When the Mg_B–B_N center in h-BN (#194) (at the measured lattice, charge +2, spin 1/2, about Cs symmetry, nucleus: N with 4 B at 1.53 to 1.62 Å, 1.62 Å from the atom with the most spin) is calculated with DD-PBE0 on HSE06 geometries, the isotropic ¹⁴N hyperfine coupling a is 9.91 MHz, the axial ¹⁴N hyperfine coupling b (A∥ = a + 2b) is 1.67 MHz, the quadrupole coupling eQVzz/h of ¹⁴N is 0.95 MHz and the net spin on the atom (in its Voronoi cell) is 0.028 electrons.